{"compound": "gas-phase dissociative ionization e⁻ + PH(NHMe)2 → P(NHMe)2⁺ + H + 2 e⁻", "method": "r²SCAN-D4//ωB97X-D3(BJ)", "remark": "not checked against measurements", "minimum energy thermochemically required for the reaction at 0 K [eV]": 8.74}
{"compound": "gas-phase dissociative electron attachment e⁻ + HfMe2 → HfMe + CH3⁻", "method": "ωB97M-V//ωB97X-D3(BJ)", "remark": "not checked against measurements; the spin-orbit correction may lower a closed shell slightly too much", "minimum energy thermochemically required for the reaction at 0 K [eV]": 2.98}
{"compound": "Ni(OAc)(g) + e⁻ → Ni(g) + OAc⁻(g)", "method": "PBE0-D3(BJ)//ωB97X-D3(BJ)", "remark": "not checked against measurements", "minimum energy thermochemically required for the reaction at 0 K [eV]": 0.72}
{"compound": "gas-phase dissociative ionization e⁻ + MgH(OEt) → MgH⁺ + OEt + 2 e⁻", "method": "ωB97M-V//ωB97X-D3(BJ)", "remark": "not checked against measurements; a structure keeps a stray imaginary mode", "minimum energy thermochemically required for the reaction at 0 K [eV]": 10.99}
{"compound": "gas-phase dissociative ionization e⁻ + SiH2(NEt2)2 → SiH(NEt2)2 + H⁺ + 2 e⁻", "method": "B2GP-PLYP-D3(BJ)//ωB97X-D3(BJ)", "remark": "not checked against measurements", "minimum energy thermochemically required for the reaction at 0 K [eV]": 17.43}
{"compound": "Al(OH2)⁺ formation from gas-phase AlH(OH2) (e⁻ + AlH(OH2) → Al(OH2)⁺ + H + 2e⁻)", "method": "ωB97M-V//ωB97X-D3(BJ)", "remark": "not checked against measurements; a structure keeps a stray imaginary mode", "minimum energy thermochemically required for the reaction at 0 K [eV]": 7.99}
{"compound": "gas-phase dissociative ionization e⁻ + SnMe3(OCH2CF3) → SnMe2(OCH2CF3) + CH3⁺ + 2 e⁻", "method": "r²SCAN-D4//ωB97X-D3(BJ)", "remark": "not checked against measurements", "minimum energy thermochemically required for the reaction at 0 K [eV]": 12.80}
{"compound": "gas-phase DEA pathway of GaH2(OH2) with GaH2⁻ as the ionic fragment and H2O as the neutral fragment", "method": "B2GP-PLYP-D3(BJ)//ωB97X-D3(BJ)", "remark": "not checked against measurements", "minimum energy thermochemically required for the reaction at 0 K [eV]": -0.71}